Relaxed structures from a DFT study of N2 adsorbed on Mo(110) precovered with 3.6 PF3 per nm²

They can include metastable forms and reference structures, such as a clean host or a free molecule. Learned potentials proposed many of the starting structures, and made any amorphous part.

A slab (F12Mo64N2P4), relaxed in rev-vdW-DF2 with the first 32 atoms held:
82
Lattice="10.9074 0 0 -3.6358 10.2836 0 0 0 22.5" pbc="T T F"
Mo 0 0 6
Mo 2.727 0 6
Mo 5.454 0 6
Mo 8.181 0 6
Mo -0.909 2.571 6
Mo 1.818 2.571 6
Mo 4.545 2.571 6
Mo 7.272 2.571 6
Mo -1.818 5.142 6
Mo 0.909 5.142 6
Mo 3.636 5.142 6
Mo 6.363 5.142 6
Mo -2.727 7.713 6
Mo 0 7.713 6
Mo 2.727 7.713 6
Mo 5.454 7.713 6
Mo 0.909 1.285 8.226
Mo 3.636 1.285 8.226
Mo 6.363 1.285 8.226
Mo 9.089 1.285 8.226
Mo 0 3.856 8.226
Mo 2.727 3.856 8.226
Mo 5.454 3.856 8.226
Mo 8.181 3.856 8.226
Mo -0.909 6.427 8.226
Mo 1.818 6.427 8.226
Mo 4.545 6.427 8.226
Mo 7.272 6.427 8.226
Mo -1.818 8.998 8.226
Mo 0.909 8.998 8.226
Mo 3.636 8.998 8.226
Mo 6.363 8.998 8.226
Mo 8.195 0.022 10.444
Mo 6.362 5.152 10.42
Mo 2.725 7.691 10.45
Mo -0.899 2.567 10.47
Mo 1.834 2.583 10.453
Mo 4.547 2.576 10.475
Mo 7.264 2.577 10.484
Mo 0.897 5.146 10.482
Mo 9.073 5.128 10.453
Mo 3.64 5.151 10.485
Mo -2.703 7.724 10.462
Mo 0.008 7.724 10.464
Mo 5.45 7.714 10.488
Mo -0.931 10.273 10.452
Mo 1.813 10.281 10.496
Mo 7.261 10.266 10.454
Mo 3.607 1.223 12.626
Mo 0.851 1.274 12.648
Mo 9.076 1.282 12.623
Mo -0.012 3.837 12.637
Mo 8.205 3.842 12.598
Mo 5.479 3.908 12.605
Mo 1.845 6.416 12.64
Mo 7.224 6.379 12.639
Mo 4.525 6.454 12.636
Mo -1.802 8.979 12.628
Mo 0.885 8.993 12.604
Mo 6.339 9.014 12.604
Mo 6.411 1.278 12.676
Mo 2.678 3.87 12.658
Mo -0.909 6.422 12.676
Mo 3.636 8.985 12.67
N 4.01 2.976 13.947
N 5.067 2.195 13.958
P -0.124 6.003 14.838
P 1.04 0.614 14.885
P 6.833 6.193 14.953
P 3.127 9.19 14.954
F 1.464 6.259 15.159
F -1.906 9.445 15.186
F 1.567 9.206 15.381
F -0.157 4.551 15.517
F 5.369 5.76 15.454
F 7.188 0.179 15.801
F 10.691 0.368 15.822
F 1.91 1.415 15.937
F 7.62 5.141 15.853
F 6.998 7.431 15.927
F 3.577 8.108 16.018
F -0.648 6.798 16.101

A slab (F12Mo64N2P4), relaxed in rev-vdW-DF2 with the first 32 atoms held:
82
Lattice="10.9074 0 0 -3.6358 10.2836 0 0 0 22.5" pbc="T T F"
Mo 0 0 6
Mo 2.727 0 6
Mo 5.454 0 6
Mo 8.181 0 6
Mo -0.909 2.571 6
Mo 1.818 2.571 6
Mo 4.545 2.571 6
Mo 7.272 2.571 6
Mo -1.818 5.142 6
Mo 0.909 5.142 6
Mo 3.636 5.142 6
Mo 6.363 5.142 6
Mo -2.727 7.713 6
Mo 0 7.713 6
Mo 2.727 7.713 6
Mo 5.454 7.713 6
Mo 0.909 1.285 8.226
Mo 3.636 1.285 8.226
Mo 6.363 1.285 8.226
Mo 9.089 1.285 8.226
Mo 0 3.856 8.226
Mo 2.727 3.856 8.226
Mo 5.454 3.856 8.226
Mo 8.181 3.856 8.226
Mo -0.909 6.427 8.226
Mo 1.818 6.427 8.226
Mo 4.545 6.427 8.226
Mo 7.272 6.427 8.226
Mo -1.818 8.998 8.226
Mo 0.909 8.998 8.226
Mo 3.636 8.998 8.226
Mo 6.363 8.998 8.226
Mo 8.195 0.022 10.444
Mo 6.362 5.152 10.42
Mo -0.899 2.567 10.47
Mo 1.834 2.583 10.453
Mo 4.546 2.576 10.473
Mo 7.264 2.576 10.483
Mo 0.897 5.146 10.482
Mo 9.073 5.127 10.451
Mo 3.64 5.151 10.487
Mo -2.702 7.724 10.461
Mo 0.007 7.724 10.462
Mo 2.724 7.691 10.453
Mo 5.449 7.713 10.489
Mo -0.931 10.273 10.453
Mo 1.814 10.28 10.497
Mo 7.261 10.267 10.453
Mo 3.608 1.227 12.624
Mo 0.853 1.275 12.648
Mo 9.077 1.281 12.622
Mo -0.012 3.836 12.636
Mo 8.205 3.841 12.597
Mo 5.482 3.905 12.601
Mo 1.84 6.415 12.639
Mo 7.231 6.38 12.636
Mo 4.52 6.453 12.642
Mo -1.802 8.98 12.625
Mo 0.884 8.994 12.609
Mo 6.34 9.016 12.605
Mo 6.412 1.278 12.674
Mo 2.678 3.873 12.659
Mo -0.909 6.421 12.675
Mo 3.638 8.983 12.673
N 4.011 2.98 13.948
N 5.067 2.197 13.957
P -0.154 6.003 14.848
P 1.061 0.626 14.887
P 6.752 6.274 14.935
P 3.06 9.209 14.935
F 1.428 6.251 15.186
F -1.905 9.45 15.192
F 1.475 9.214 15.3
F 5.245 5.899 15.374
F -0.209 4.554 15.53
F 7.069 0.211 15.786
F 10.718 0.411 15.84
F 1.955 1.423 15.924
F 7.46 5.224 15.898
F 6.903 7.53 15.888
F 3.469 8.145 16.033
F -0.694 6.806 16.1

A slab (F12Mo64N2P4), relaxed in rev-vdW-DF2 with the first 32 atoms held:
82
Lattice="10.9074 0 0 -3.6358 10.2836 0 0 0 22.5" pbc="T T F"
Mo 0 0 6
Mo 2.727 0 6
Mo 5.454 0 6
Mo 8.181 0 6
Mo -0.909 2.571 6
Mo 1.818 2.571 6
Mo 4.545 2.571 6
Mo 7.272 2.571 6
Mo -1.818 5.142 6
Mo 0.909 5.142 6
Mo 3.636 5.142 6
Mo 6.363 5.142 6
Mo -2.727 7.713 6
Mo 0 7.713 6
Mo 2.727 7.713 6
Mo 5.454 7.713 6
Mo 0.909 1.285 8.226
Mo 3.636 1.285 8.226
Mo 6.363 1.285 8.226
Mo 9.089 1.285 8.226
Mo 0 3.856 8.226
Mo 2.727 3.856 8.226
Mo 5.454 3.856 8.226
Mo 8.181 3.856 8.226
Mo -0.909 6.427 8.226
Mo 1.818 6.427 8.226
Mo 4.545 6.427 8.226
Mo 7.272 6.427 8.226
Mo -1.818 8.998 8.226
Mo 0.909 8.998 8.226
Mo 3.636 8.998 8.226
Mo 6.363 8.998 8.226
Mo 8.195 0.022 10.444
Mo 6.362 5.152 10.42
Mo -0.899 2.567 10.47
Mo 1.834 2.584 10.453
Mo 4.547 2.576 10.473
Mo 7.265 2.576 10.483
Mo 0.897 5.146 10.482
Mo 9.073 5.127 10.451
Mo 3.641 5.151 10.487
Mo -2.702 7.725 10.461
Mo 0.007 7.725 10.46
Mo 2.724 7.691 10.455
Mo 5.449 7.713 10.49
Mo -0.93 10.273 10.453
Mo 1.814 10.28 10.498
Mo 7.261 10.266 10.453
Mo 3.609 1.229 12.622
Mo 0.853 1.274 12.648
Mo 9.077 1.28 12.621
Mo -0.011 3.835 12.637
Mo 8.204 3.84 12.597
Mo 5.482 3.903 12.6
Mo 1.837 6.414 12.638
Mo 7.234 6.38 12.635
Mo 4.518 6.452 12.646
Mo -1.802 8.98 12.625
Mo 0.882 8.995 12.612
Mo 6.34 9.016 12.605
Mo 6.414 1.278 12.674
Mo 2.677 3.873 12.659
Mo -0.909 6.42 12.673
Mo 3.637 8.982 12.674
N 4.012 2.982 13.948
N 5.066 2.197 13.957
P -0.164 5.988 14.847
P 1.061 0.621 14.886
P 6.722 6.292 14.924
P 3.028 9.207 14.925
F 1.41 6.242 15.203
F -1.908 9.441 15.183
F 5.193 5.956 15.332
F 1.432 9.2 15.26
F -0.216 4.529 15.511
F 7.006 0.215 15.782
F 10.72 0.404 15.84
F 1.96 1.409 15.924
F 7.38 5.224 15.901
F 6.882 7.543 15.883
F 3.421 8.153 16.037
F -0.724 6.769 16.104

A slab (F12Mo64N2P4), relaxed in rev-vdW-DF2 with the first 32 atoms held:
82
Lattice="10.9074 0 0 -3.6358 10.2836 0 0 0 22.5" pbc="T T F"
Mo 0 0 6
Mo 2.727 0 6
Mo 5.454 0 6
Mo 8.181 0 6
Mo -0.909 2.571 6
Mo 1.818 2.571 6
Mo 4.545 2.571 6
Mo 7.272 2.571 6
Mo -1.818 5.142 6
Mo 0.909 5.142 6
Mo 3.636 5.142 6
Mo 6.363 5.142 6
Mo -2.727 7.713 6
Mo 0 7.713 6
Mo 2.727 7.713 6
Mo 5.454 7.713 6
Mo 0.909 1.285 8.226
Mo 3.636 1.285 8.226
Mo 6.363 1.285 8.226
Mo 9.089 1.285 8.226
Mo 0 3.856 8.226
Mo 2.727 3.856 8.226
Mo 5.454 3.856 8.226
Mo 8.181 3.856 8.226
Mo -0.909 6.427 8.226
Mo 1.818 6.427 8.226
Mo 4.545 6.427 8.226
Mo 7.272 6.427 8.226
Mo -1.818 8.998 8.226
Mo 0.909 8.998 8.226
Mo 3.636 8.998 8.226
Mo 6.363 8.998 8.226
Mo -0.899 2.57 10.412
Mo 6.366 5.16 10.448
Mo 8.157 7.7 10.44
Mo -0.914 10.281 10.425
Mo 5.444 0.002 10.491
Mo 10.901 0.007 10.488
Mo 1.808 2.563 10.493
Mo 4.542 2.57 10.48
Mo 7.273 2.578 10.496
Mo -1.802 5.134 10.472
Mo 3.631 5.129 10.462
Mo 0.926 5.154 10.459
Mo 0.005 7.714 10.481
Mo 2.729 7.71 10.473
Mo 5.461 7.736 10.454
Mo 4.532 10.26 10.451
Mo 0.886 1.298 12.638
Mo 3.582 1.254 12.608
Mo 9.106 1.304 12.65
Mo 5.524 3.926 12.633
Mo 8.205 3.888 12.612
Mo -0.928 6.424 12.595
Mo 7.286 6.406 12.571
Mo -1.805 9.045 12.615
Mo 0.956 8.959 12.63
Mo 3.638 9.009 12.62
Mo 6.392 1.24 12.672
Mo 0.037 3.9 12.696
Mo 2.719 3.892 12.667
Mo 1.822 6.421 12.669
Mo 4.576 6.519 12.672
Mo 6.349 8.992 12.665
N 5.098 2.192 13.95
N 4.023 2.941 13.95
P 0.506 4.707 14.843
P 5.149 7.173 14.84
P -1.133 9.136 14.85
P 8.905 1.557 14.991
F 1.468 6.059 15.041
F 6.126 8.495 15.084
F 0.476 8.981 15.151
F 8.336 2.918 15.605
F 2.34 0.165 15.733
F 7.972 0.579 15.821
F -0.614 5.242 15.839
F 5.973 6.247 15.84
F 10.177 1.452 15.933
F 1.3 3.862 15.929
F 4.065 7.636 15.908
F -1.598 8.105 15.954

A slab (F12Mo64N2P4), relaxed in rev-vdW-DF2 with the first 32 atoms held:
82
Lattice="10.9074 0 0 -3.6358 10.2836 0 0 0 22.5" pbc="T T F"
Mo 0 0 6
Mo 2.727 0 6
Mo 5.454 0 6
Mo 8.181 0 6
Mo -0.909 2.571 6
Mo 1.818 2.571 6
Mo 4.545 2.571 6
Mo 7.272 2.571 6
Mo -1.818 5.142 6
Mo 0.909 5.142 6
Mo 3.636 5.142 6
Mo 6.363 5.142 6
Mo -2.727 7.713 6
Mo 0 7.713 6
Mo 2.727 7.713 6
Mo 5.454 7.713 6
Mo 0.909 1.285 8.226
Mo 3.636 1.285 8.226
Mo 6.363 1.285 8.226
Mo 9.089 1.285 8.226
Mo 0 3.856 8.226
Mo 2.727 3.856 8.226
Mo 5.454 3.856 8.226
Mo 8.181 3.856 8.226
Mo -0.909 6.427 8.226
Mo 1.818 6.427 8.226
Mo 4.545 6.427 8.226
Mo 7.272 6.427 8.226
Mo -1.818 8.998 8.226
Mo 0.909 8.998 8.226
Mo 3.636 8.998 8.226
Mo 6.363 8.998 8.226
Mo -0.9 2.57 10.412
Mo 6.366 5.16 10.448
Mo 8.157 7.701 10.44
Mo -0.914 10.281 10.425
Mo 5.444 0.003 10.49
Mo 10.901 0.007 10.488
Mo 1.808 2.563 10.493
Mo 4.542 2.57 10.479
Mo 7.273 2.578 10.496
Mo -1.802 5.134 10.473
Mo 3.631 5.129 10.461
Mo 0.926 5.154 10.459
Mo 0.005 7.715 10.481
Mo 2.729 7.71 10.473
Mo 5.462 7.736 10.453
Mo 4.533 10.26 10.451
Mo 0.887 1.298 12.637
Mo 3.581 1.255 12.608
Mo 5.524 3.925 12.632
Mo 8.204 3.888 12.614
Mo -0.929 6.423 12.596
Mo 7.285 6.407 12.572
Mo -1.805 9.044 12.615
Mo 0.956 8.96 12.629
Mo 3.638 9.009 12.619
Mo 6.392 1.239 12.671
Mo 9.108 1.304 12.65
Mo 0.038 3.9 12.697
Mo 2.72 3.893 12.667
Mo 1.823 6.421 12.668
Mo 4.577 6.52 12.673
Mo 6.349 8.992 12.665
N 5.099 2.192 13.95
N 4.023 2.94 13.95
P 0.52 4.7 14.844
P 5.139 7.187 14.839
P -1.132 9.124 14.85
P 8.888 1.591 14.984
F 1.461 6.067 15.04
F 6.129 8.5 15.081
F 0.48 8.986 15.148
F 8.293 2.954 15.571
F 2.325 0.143 15.745
F 7.967 0.613 15.827
F 10.155 1.525 15.937
F 1.342 3.862 15.915
F -0.597 5.209 15.857
F 5.943 6.26 15.856
F 4.052 7.674 15.894
F -1.582 8.078 15.945
